compound, space group, case, method, remark, result, expt.
SeTe, "C2/m, monoclinic", -, rev-vdW-DF2, doubtful, mean magnitude of the group velocity on the Fermi surface 7.248 10⁵ m/s, -
Nb2C, P-3m1, -, AM05, doubtful, mean magnitude of the group velocity on the Fermi surface 2.776 10⁵ m/s, -
NbPt₃, "I4/mmm, tetragonal", biaxially strained by -1.2% in the (001) plane, vdW-DF3-opt1, -, mean magnitude of the group velocity on the Fermi surface 4.766 10⁵ m/s, -
Pd3Cd, Pm-3m, on the lattice of Pd3In, DFT (r2SCAN), doubtful, mean magnitude of the group velocity on the Fermi surface 3.378 10⁵ m/s, -
lanthanum phosphide, "Pm3̄m, cubic", -, N12, doubtful, mean magnitude of the group velocity on the Fermi surface 3.232 10⁵ m/s, -
AgPtSr₂, "R3m, rhombohedral", -, DFT (r2SCAN), doubtful, mean magnitude of the group velocity on the Fermi surface 4.761 10⁵ m/s, -
chromium(II) sulfide, "P6₃/mmc, hexagonal", -, DFT (r2SCAN), not the ground state, mean magnitude of the group velocity on the Fermi surface 2.844 10⁵ m/s; DOS spin polarization near EF 77.37 %; highest spin magnetic moment among all atomic sites 3.519 μ_B, "CrS (monoclinic, C2/c): ordered moment = 3.4 μB (for Cr, neutron diffraction)"
lanthanum bismuthide, "P4/mmm, tetragonal", keeping the LaSb lattice, DFT (PBEsol), doubtful, mean magnitude of the group velocity on the Fermi surface 3.980 10⁵ m/s, -
indium bismuthide, "P6̄m2, hexagonal", -2% uniaxial deformation along [0001], DFT-LDA, -, mean magnitude of the group velocity on the Fermi surface 9.502 10⁵ m/s, -
NiAu3, I4/mmm, -, DFT (PBEsol), -, mean magnitude of the group velocity on the Fermi surface 5.596 10⁵ m/s, -
DyKO₂, "R3̄m, rhombohedral", -, OFR2, -, mean magnitude of the group velocity on the Fermi surface 0.593 10⁵ m/s; DOS spin polarization near EF -100 %; highest spin magnetic moment among all atomic sites 4.764 μ_B, -
MgPd2Ag, Fm-3m, -, r2SCAN+D3(BJ), doubtful, mean magnitude of the group velocity on the Fermi surface 10.20 10⁵ m/s, -